First-principles data

Task: estimate the r²SCAN result for the (10-11) facet of Pt3AuBi8 (space group R-3, No. 148).
Answer: E_surf 0.52 J/m²

Task: estimate the r²SCAN result for the (010) surface of AlTa2O6 (space group Cmmm).
Answer: E_surf 0.86 J/m²

Task: estimate the r²SCAN result for the (131) surface of Ca3SnF2 (space group Cmcm).
Answer: E_surf 0.70 J/m²

Q: What does r²SCAN give for the (116) facet of Sr4Cd3Tl (space group I4/mmm, No. 139)?
A: The E_surf is 0.63 J/m².

Task: estimate the r²SCAN result for the (112) facet of Hf2Ga (space group I4/mcm, No. 140).
Answer: E_surf 1.98 J/m²

Task: estimate the r²SCAN result for the (101) facet of ScPdSi (space group Pnma, No. 62).
Answer: E_surf 1.45 J/m²

Task: estimate the r2SCAN+rVV10 result for the (101) facet of TiW7 (space group P4/mmm, No. 123).
Answer: E_surf 4.11 J/m²

Q: What does r2SCAN+rVV10 give for the (110) facet of Cu2GaBSe4 (space group I-4, No. 82)?
A: The E_surf is 0.53 J/m².

Q: What does r²SCAN give for the (100) facet of Sc4Zn3Ga (space group Im-3m, No. 229)?
A: The E_surf is 1.66 J/m².

Task: estimate the r²SCAN result for the (010) surface of MoAl4 (space group Cm).
Answer: E_surf 1.60 J/m²

Task: estimate the r2SCAN+rVV10 result for the (001) surface of CuHg2AlSe4 (space group I-42m) (remark: may be polar).
Answer: E_surf 1.25 J/m²

Q: What does r²SCAN give for the (11-20) facet of MnPtAl (space group P63/mmc, No. 194)?
A: The E_surf is 1.77 J/m².

Q: What does r²SCAN give for the (11-1) facet of ZrSi2O6 (space group C2/c, No. 15)?
A: The E_surf is 1.00 J/m².

Q: What does r²SCAN give for the (011) facet of gamma-orthorhombic B?
A: The E_surf is 2.59 J/m².

Q: What does r²SCAN give for the (011) facet of monoclinic Sr2ZnWO6?
A: The E_surf is 1.08 J/m².

Q: What does r²SCAN give for the (001) facet of Sr-åkermanite (Sr2MgSi2O7)?
A: The E_surf is 1.17 J/m².